the aqueous oxidation of the Si-C bond of Si(OH)F2-CH3 (a cluster model of a low-k organosilicate) by HO2⁻ (3 further explicit waters, etchant at 1 mol/L, multistep oxidation) was studied in r2SCAN-D4/SMD//B3LYP-D4 (remark: this method missed its lab check), where its effective activation Gibbs energy at 25 °C (maximum rise above the lowest preceding minimum, reactants included) equals 56.0 kJ mol⁻¹ and its log10(k_Eyring/s⁻¹) per bond at 25 °C with 1 mol/L etchant equals 3.0.
F_O in amorphous In-Ga-Zn-O (In:Ga:Zn = 5:1:3) (at an O site with original Zn–O bonds of 1.91 and 1.98 Å and In–O bonds of 2.16 and 2.23 Å) was studied in HISS (remark: a learned potential made the glass; not checked against measurements; one site in one model), where its Fermi level, counted upwards from the conduction band minimum, at which the ion takes two electrons and parts into a neutral O vacancy and a distant ion (charge +1) equals 0.38 eV.
Within DD-RSH-CAM, a Pb-for-Al substitution (PbAl) in GaAl7N8 (Cm) (atomically ordered alloy, substitution at the 2a Wyckoff site, 4 neighbouring N atoms, average site–N distance 1.90 Å) (remark: this method missed its lab check) is found to have a highest thermodynamically stable charge state of 1 e and a minimum stable charge state of -1 e.
Within DD-r2SCAN, antisite P on the Ga sublattice (PGa) in GaP (total magnetic moment 0 μB for q = 0 and 1 μB for q = -1) (remark: such values missed their lab check) is found to have an emission FWHM at 0 K for hole capture in charge state -1 of 0.20 eV.
Ca on Zr's site next to a vacancy of O in monoclinic ZrO2 (P21/c) (charge -1, spin 1/2, on the O site with 3 Zr at a mean 2.09 Å, about C1 symmetry, nucleus: O with 4 Zr at 2.10 to 2.27 Å, 4.97 Å from the atom with the most spin) was studied in PBEsol on HSE06 geometries, where its isotropic hyperfine interaction with the oxygen-17 nucleus equals -6.36 MHz, its anisotropic part b of the ¹⁷O hyperfine interaction (A∥ = a_iso + 2b) equals -1.35 MHz, its ¹⁷O CQ equals -0.74 MHz and its Voronoi atomic spin population ρ equals 0.011 electrons.
Within r2SCAN+rVV10, the reaction Si-O + NH3 → Si-NH2 + H-O of one molecule with one Si-O bond in amorphous HfSiO4 network (single reactive Si–O bond (1.59 Å, chosen for low TS energy), attacked Si coordinated to 4 O, leaving O coordinated to 1 Si and 1 Hf, making 117° with the bond, in the post-reaction structure) (remark: a learned potential made the glass; other bonds change too; the attacked bond doesn't fully break) is found to have a QTAIM charge of the attacked Si center of 3.22 e, an atoms-in-molecules (AIM) net charge of the leaving oxygen of -1.43 e, a Bader charge on the N atom of the molecule of -1.56 e and an AIM charge on the hydrogen atom being transferred of 0.69 e.
Within DFT-r2SCAN, Cl substituting for Si at the metastable form of the coincidence interface of Si-terminated NiSi2(111) with N-terminated TiN(111) (solute occupying an Si site 1.2 Å from the interface plane, one per 0.88 nm², surface cells matched 7:12, rotated by 10.9°, TiN strained -2.8% and -2.8%) (remark: not checked against measurements; an idealized interface, with no sites tried inside the TiN; the clean interface may be only metastable; the solute relaxes over 1 Å off that site) is found to have a ΔE_seg from a substitutional site in bulk NiSi2 (negative = attractive) of -1.27 eV.
Within DFT-r2SCAN, the Zn-F pair (Zn on Cu's site and F on Cu's site) in Cu (Fm-3m) (108-site supercell) is found to have a distance between the zinc and fluorine atoms in the most energetically favorable arrangement found of 2.35 angstrom.
Within DFT-HSE06, a W-for-Ga substitution (WGa) in luzonite-type Ga3AlAs4 (ordered phase of the alloy) (remark: a charge may not be stable) is found to have a minimum stable charge state of -1 e.
Within DFT-PBEsol, an O–vacancy defect pair (O_i–v_Ni) in Ni2Si (Pnma) (vacant Ni 4c position whose closest neighbor is Si, 2.32 Å away) (remark: not checked against measurements) is found to have a formation energy above that of the most favorable O site, at the Ni-rich extreme where the formation energy of a native defect falls to zero of 0.36 eV, a formation energy above that of the most favorable O site, at the Si-rich extreme where the formation energy of a native defect falls to zero of 0.00 eV and a defect formation energy relative to the lowest-energy O site, with chemical potentials halfway between their extremes of 0.00 eV.
Within HSE06 on r2SCAN geometries, a Ga atom (bonded to 4 O; 2.94 Å from the defect) at interstitial H (charge +1; as a hydroxyl; nearest metals Ga at 2.3 Å, Zn at 2.5 Å, Zn at 2.5 Å, Ga at 2.9 Å and Ga at 3.1 Å) in amorphous Ga-Zn-O with Ga:Zn = 2:1 (remark: such values missed their lab check; a learned potential made the glass) is found to have a ⁷¹Ga QCC (C_Q) of -8.6 MHz.
Within r2SCAN+rVV10, polar orthorhombic (Pca21) ZrO2 with Sn on 6.25% of the cation sites ((001) film, in-plane biaxial strain -2%, a single quasi-random Zr30Sn2O64 configuration) is found to have an average effective coordination number of Sn of 6.7, a mean bond length at Sn sites of 2.108 angstrom, an average effective coordination number of Zr of 6.8, a mean bond length at Zr sites of 2.131 angstrom, an average effective coordination number of O of 3.4 and a mean bond length at O sites of 2.128 angstrom.
Within HSE06 on r2SCAN+rVV10 geometries, polar o-HfO2 co-doped on the cation sublattice with Y (3.12%) and V (3.12%) (zero stress, single Hf30YVO64 SQS, homogeneous polarization switching via the tetragonal phase) (remark: not checked against measurements; the tetragonal structure is distorted) is found to have an activation barrier for ferroelectric switching of 47.3 meV per formula unit.
gaseous SeH(SiH3) (name: hydrido(silyl)selenium) was studied in binary-encounter-Bethe (BEB) theory on G0W0 levels//ωB97X-D3(BJ) (remark: not checked against measurements), where its electron-impact total ionization cross section (TICS) at 10 eV equals 0.128 Å², its electron-impact total ionization cross section (TICS) at 12 eV equals 0.657 Å², its electron-impact total ionization cross section (TICS) at 15 eV equals 2.14 Å², its electron-impact total ionization cross section (TICS) at 20 eV equals 4.65 Å², its electron-impact total ionization cross section (TICS) at 30 eV equals 7.75 Å² and its electron-impact total ionization cross section (TICS) at 50 eV equals 9.51 Å².
Within LAK ΔSCF on r2SCAN geometries, an O atom (of a hydroxyl; neighbours Zn at 1.94 Å (which has 4 O), Zn at 2.11 Å (4 O); H at 0.974 Å; 0.97 Å from the defect) at interstitial H (charge -1; as a hydroxyl; nearest metals Zn at 2.4 Å, Ga at 2.6 Å, Zn at 2.6 Å, Ga at 2.6 Å and Zn at 3.0 Å) in amorphous Ga-Zn-O with Ga:Zn = 1:2 (remark: a learned potential made the glass; metals trap two of the electrons, and in HSE06 such forms are almost never as stable as charge +1; without the cell's charged background, about 0.2 eV higher per unit of positive charge) is found to have an O 1s core-level binding energy shift relative to the O average in the defect-free film of 0.16 eV.
Within transition-state theory on HSE06-D3(BJ)//r2SCAN+rVV10 with a CCSD(T) cluster correction, the reaction N-SiHCl2* + NH2 → N-SiCl2* + NH3 (hydrogen abstraction by a radical; following N-H* + SiHCl3 → N-SiHCl2* + HCl; the grafted Si is bonded to one NH of the surface) on β-Si3N4(0001) surface with 6.0 NH2/nm² and 6.0 NH/nm² (1.50 nm² supercell) (remark: not checked against measurements) is found to have a lg(k/s⁻¹) for passage over the barrier from the adsorbed state at 300 °C of 9.4.